* BaGa2(P2O7)2 (space group P-1): r²SCAN electron DOS mass mde 0.53 mₑ, effective density of states in the conduction band at room temperature 9.7e+18 cm^-3, splitting between the lowest and second-lowest conduction bands 1.29 eV, hole effective mass mh* 5.0 mₑ, effective hole mass for density of states calculations 7.2 mₑ, effective density of states for holes at room temperature 4.9e+20 cm^-3
* orthorhombic FeUSe₃ (space group Cmcm): r²SCAN electron DOS mass mde 8.3 mₑ, effective density of states in the conduction band at room temperature 6.1e+20 cm^-3, energy of the next same-spin conduction band above the lowest conduction band 0.00 eV, hole effective mass mh* 3.5 mₑ, effective hole mass for density of states calculations 4.5 mₑ, effective density of states for holes at room temperature 2.4e+20 cm^-3
* monoclinic C₁₀H₁₅Br₂Cl₃O (space group P2₁): r2SCAN+rVV10 electron DOS mass mde 5.3 mₑ, effective density of states in the conduction band at room temperature 3e+20 cm^-3, splitting between the lowest and second-lowest conduction bands 0.07 eV, hole effective mass mh* 24 mₑ, effective hole mass for density of states calculations 11 mₑ, effective density of states for holes at room temperature 8.6e+20 cm^-3
* Rb3LiPu2Se6 (space group C2/m): r2SCAN+rVV10 electron DOS mass mde 8.1 mₑ, effective density of states in the conduction band at room temperature 5.7e+20 cm^-3, energy of the next same-spin conduction band above the lowest conduction band 0.02 eV, spin splitting between the conduction band edges 1.64 eV, hole effective mass mh* 7.9 mₑ, effective hole mass for density of states calculations 7.4 mₑ
* monoclinic BaAsS₂ (space group P2₁/c): r2SCAN+rVV10 electron DOS mass mde 1.4 mₑ, effective density of states in the conduction band at room temperature 4e+19 cm^-3, splitting between the lowest and second-lowest conduction bands 0.00 eV, hole effective mass mh* 1.4 mₑ, effective hole mass for density of states calculations 4.9 mₑ, effective density of states for holes at room temperature 2.7e+20 cm^-3
* C28H18N4O8Zn2 (space group P-1): r2SCAN+rVV10 electron DOS mass mde 5.5 mₑ, effective density of states in the conduction band at room temperature 3.2e+20 cm^-3, splitting between the lowest and second-lowest conduction bands 0.34 eV, hole effective mass mh* 13 mₑ, effective hole mass for density of states calculations 10 mₑ, effective density of states for holes at room temperature 8.2e+20 cm^-3
* monoclinic YInSn₂Br₈ (space group P2/m): r2SCAN+rVV10 electron DOS mass mde 2.6 mₑ, effective density of states in the conduction band at room temperature 1e+20 cm^-3, splitting between the lowest and second-lowest conduction bands 0.16 eV, hole effective mass mh* 0.83 mₑ, effective hole mass for density of states calculations 1.5 mₑ, effective density of states for holes at room temperature 4.7e+19 cm^-3
* triclinic C₁₁H₁₀AuCl₄N (space group P-1): r2SCAN+rVV10 electron DOS mass mde 3.3 mₑ, effective density of states in the conduction band at room temperature 1.5e+20 cm^-3, splitting between the lowest and second-lowest conduction bands 0.20 eV, hole effective mass mh* 32 mₑ, effective hole mass for density of states calculations 13 mₑ, effective density of states for holes at room temperature 1.2e+21 cm^-3
* Cs3RbMg2Br8 (space group P-3m1): r2SCAN+rVV10 electron DOS mass mde 0.38 mₑ, effective density of states in the conduction band at room temperature 6e+18 cm^-3, splitting between the lowest and second-lowest conduction bands 1.42 eV, hole effective mass mh* 35 mₑ, effective hole mass for density of states calculations 17 mₑ, effective density of states for holes at room temperature 1.8e+21 cm^-3
* LiHoO2 (space group P21/c): r²SCAN electron DOS mass mde 0.47 mₑ, effective density of states in the conduction band at room temperature 8.1e+18 cm^-3, splitting between the lowest and second-lowest conduction bands 1.24 eV, hole effective mass mh* 1.6 mₑ, effective hole mass for density of states calculations 5.6 mₑ, effective density of states for holes at room temperature 3.4e+20 cm^-3
* monoclinic ZnAuF₆ (space group P2₁/c): r²SCAN electron DOS mass mde 4.4 mₑ, effective density of states in the conduction band at room temperature 2.3e+20 cm^-3, energy of the next same-spin conduction band above the lowest conduction band 0.13 eV, hole effective mass mh* 5.8 mₑ, effective hole mass for density of states calculations 7.5 mₑ, effective density of states for holes at room temperature 5.2e+20 cm^-3
* tetragonal CdAs₂ (space group P4₁2₁2): r2SCAN+rVV10 electron DOS mass mde 0.24 mₑ, effective density of states in the conduction band at room temperature 3e+18 cm^-3, splitting between the lowest and second-lowest conduction bands 0.00 eV, hole effective mass mh* 0.77 mₑ, effective hole mass for density of states calculations 2.4 mₑ, effective density of states for holes at room temperature 9.5e+19 cm^-3 [measured: CdAs2 (tetragonal, I4122): hole mass = 0.346 m_e (single crystal, transverse, cyclotron resonance)]